First-principles data

amorphous SiO2 with 4.1 OH per nm², gain peak (mostly the symmetric C-H stretch of CH3 bonded to N) in the infrared difference spectrum (after less before, reacting groups only, field normal to the surface, 20 cm-1 line width) of the step O-H* + SiMe3(NMe2) → O-SiMe2(NMe2)* + CH4, 1.5 nm² cell by r²SCAN+rVV10 (remark: such values missed their lab check in r2SCAN+rVV10; one small patch, and a learned potential made the glass; noisy force constants; the product may have lower forms) -> band position (harmonic approximation) 2989 cm-1
H-terminated Si(110) (apart from the reaction site), band of the symmetric Si-Cl stretch of Cl bonded to Si (one mode per cell) at the reacting site after the step SiH2Cl2(g) → SiHCl2* + H* (at two bonded surface atoms (bare Ge and bare Ge)), lateral cell size 1.3 nm² by PBEsol (remark: the product may have lower forms) -> band position (harmonic approximation) 507 cm-1
hydroxylated m-HfO2(001) surface at a bridging OH coverage of 7.6 nm⁻², band of the O-H stretch of OH bonded to three Hf (one mode per cell) at the reacting site after the step O-H* + HfCl4 → O-HfCl3* + HCl, lateral cell size 1.1 nm² by r²SCAN+rVV10 (remark: such values missed their lab check in r2SCAN+rVV10; the product may have lower forms) -> band position (harmonic approximation) 3735 cm-1, anharmonic vibrational frequency in the Morse approximation 3546 cm-1, harmonic frequency of the deuterated isotopologue (D replacing H) 2718 cm-1
β-Si3N4(0001) with 6.0 NH2 and 6.0 NH per nm², band of the wag of NH2 bonded to two Si (one mode per cell) at the reacting site after the step N-MoCl4* + NH3 → N-MoCl3(NH2)* + HCl (earlier: MoCl5 binds at N-H and loses Cl as HCl; one surface proton had also moved), 1.5 nm² cell by rev-vdW-DF2 (remark: such values missed their lab check in r2SCAN+rVV10; the product may have lower forms) -> band position (harmonic approximation) 1234 cm-1
hydroxylated alpha-Al2O3 (0001) carrying 15.3 × 10¹⁴ bridging OH/cm², loss peak (mostly the O-H stretch of OH bonded to two Al) in the infrared difference spectrum (after less before, reacting groups only, field normal to the surface, 20 cm-1 line width) of the step O-H* + SiCl4 → O-SiCl3* + HCl, lateral cell size 1.4 nm² by r²SCAN+rVV10 (remark: such values missed their lab check in r2SCAN+rVV10; the product may have lower forms) -> band position (harmonic approximation) 3865 cm-1
4H-SiC (P63mc), interstitial B, 4H polytype, charge +1, C3v symmetry, local vibrational mode: the highest of 2, mostly of atoms other than the defect's B, 2-fold degenerate, in a phonon gap by HSE06 at r²SCAN's lattice (remark: its lab check passed, but had no case like this) -> harmonic wavenumber ν̃ 708 cm-1
Ge(111), with one Cl on each top Ge atom, band of the Ge-Cl stretch of Cl bonded to Ge (mixed with the motion of the slab's own bonds; 9 modes per cell), 1.2 nm² cell by rev-vdW-DF2 -> intensity-weighted centroid of the harmonic frequencies 414 cm-1
2H-WS2 (P63/mmc), interstitial H next to interstitial H, 2H polytype, at the measured lattice, charge 0, C2h symmetry, local vibrational mode: the 4th highest of 5, mainly a rattling of the whole H2 molecule by r²SCAN -> harmonic wavenumber ν̃ 657 cm-1, harmonic frequency with both H atoms of the defect replaced by D 497 cm-1
AlN(10-10), with one NH2 on each top Al and one H on each top N, band of the rock of CH3 bonded to Si (the highest in wavenumber of 3 such; 3 modes per cell) at the reacting site after the step N-H* + SiMe3(NMe2) → N-SiMe3* + HNMe2, 0.9 nm² cell by r²SCAN+rVV10 (remark: the product may have lower forms) -> intensity-weighted centroid of the harmonic frequencies 838 cm-1, harmonic frequency of the deuterated isotopologue (D replacing H) 710 cm-1
InGaZnO4 (P2/m), vacant O site neighboring N at the O position (Vac_O–N_O), Ga and Zn ordered in rows, charge +1, Cs symmetry, local vibrational mode: the only one by HSE06 at r²SCAN's lattice (remark: its lab check passed, but had no case like this) -> harmonic wavenumber ν̃ 812 cm-1
monoclinic Ga2O3, H in an interstitial position neighboring a vacant O site (H_i–Vac_O), charge +1, at a 3-fold site of O, Cs symmetry, local vibrational mode: the only one, mainly a stretch of Ga-H by PBEsol at r²SCAN's lattice (remark: the H fills the vacancy) -> harmonic wavenumber ν̃ 1581 cm-1